bare TiN(100), reaction Hf(MeCp)2Me2 → C14H19Hf* + H* (by C-H scission, on the surface's metal atoms; Hf(MeCp)2Me2 = dimethylbis(methylcyclopentadienyl)hafnium), 1.78 nm² cell, gas at 10 Pa
functional: transition-state theory on r2SCAN+rVV10
remark: this method missed its lab check on sticking probabilities; other bonds change too
log10 of the rate constant of the reverse reaction in s⁻¹ at 250 °C: 2.3